At the hybrid DFT (HSE06) level, RbBeF3 [Pm-3m] shows a calculated least direct gap of 9.56 eV.